monoclinic LuO7ScSi2 (C2, monoclinic), neutral F_i, calculated in a cell of 33 atoms; DFT (PBEsol); total spin moment per cell 0.993 μ_B; largest on-site spin moment 0.111 μ_B
tetragonal O6Pb2TiZr (P4mm, tetragonal), P_O (next to 1 Zr), x_P = 8.33%; DFT (PBEsol) (remark: doubtful: the moment doesn't fit the electron count, so bands are partly filled on this k-mesh); total spin moment per cell 0.747 μ_B; largest on-site spin moment 0.233 μ_B
2H-CSi, neutral V_C, calculated in a cell of 36 atoms; DFT (PBE) (remark: doubtful); total spin moment per cell 2 μ_B
tetragonal GaNi6Si (P4/mmm, tetragonal), Pt_Ni (next to 8 Ni and 4 Si), x_Pt = 4.17%; DFT (PBEsol); total spin moment per cell 2.703 μ_B; largest on-site spin moment 0.129 μ_B
BiSb2ScTe6, Pb_Sb (site 1 of 2) in a sheet, 1 of 4 replaced; r²SCAN+rVV10 (remark: doubtful: the moment doesn't fit the electron count, so bands are partly filled on this k-mesh); total spin moment per cell 0.777 μ_B; largest on-site spin moment 0.062 μ_B
cubic perovskite BaO3Zr, Bi_Zr, 1 of 8 replaced; SCAN (remark: doubtful); total spin moment per cell 0.412 μ_B; largest on-site spin moment 0.095 μ_B
GaAl7N8 (Cm), neutral N vacancy (site 8 of 8), 32-atom cell; DFT-LDA (remark: doubtful); total spin moment per cell 0.179 μ_B; largest on-site spin moment 0.011 μ_B
andalusite (Al2O5Si), Sn_Al (6-fold site), 1 of 8 replaced; LAK (remark: doubtful: the moment doesn't fit the electron count, so bands are partly filled on this k-mesh); total spin moment per cell 0.500 μ_B; largest on-site spin moment 0.187 μ_B
hexagonal BBaF2InO3 (P-62c, hexagonal), neutral V_B, calculated in a cell of 48 atoms; r2SCAN meta-GGA; total spin moment per cell 3 μ_B; largest on-site spin moment 0.694 μ_B
TiSiC2 (P3m1), In substituting for Si (site 3 of 3), 16.7% In; DFT (PBE) (remark: doubtful); total spin moment per cell 0.061 μ_B; largest on-site spin moment 0.018 μ_B
monoclinic LaO8Ta2Y (P2, monoclinic), Cl_O (site 1 of 4), x_Cl = 12.5%; WC; total spin moment per cell 1 μ_B; largest on-site spin moment 0.577 μ_B
trigonal Al5InN6 (P3m1, trigonal), Ge_Al (site 1 of 5), x_Ge = 20%; DFT (PBEsol) (remark: doubtful); total spin moment per cell 0.086 μ_B; largest on-site spin moment 0.016 μ_B
HfTi3O8 (P2), neutral Ti vacancy (site 1 of 3), 24-atom cell; DFT (PBEsol) (remark: doubtful); total spin moment per cell 2.071 μ_B
monoclinic AlGaO3 (Cm, monoclinic), Zn_Ga (6-fold site), 1 of 6 replaced; DFT (PBEsol); total spin moment per cell 0.998 μ_B; largest on-site spin moment 0.114 μ_B
Ge3Si (Cm), neutral Ge vacancy (site 6 of 9), 36-atom cell; r2SCAN meta-GGA (remark: doubtful); total spin moment per cell 0.250 μ_B; largest on-site spin moment 0.034 μ_B
beta-Si3N4 (P63/m), C substituting for N (site 1 of 2), 1 in 16; DFT (PBE); total spin moment per cell 0.999 μ_B; largest on-site spin moment 0.359 μ_B